Simulation summary

Crystal	Space group	Functional	Bulk modulus B_0 [GPa]
BiAl2Se4	P4/nnc	r2SCAN+rVV10	26
YAgZnTe3	R3m	DFT (r2SCAN)	47
Sr3LaGe4O12	Im-3m	DFT (r2SCAN)	186
In2WN4	Fd-3m	r2SCAN+rVV10	209
rutile molybdenum dioxide	P4_2/mnm	r2SCAN+U	245
Ga3GeSbAs2	Imm2	DFT (r2SCAN)	64
TiTaC2	P4_2/mmc	DFT (r2SCAN)	304
TaNb2Mo3	P-3m1	DFT (r2SCAN)	231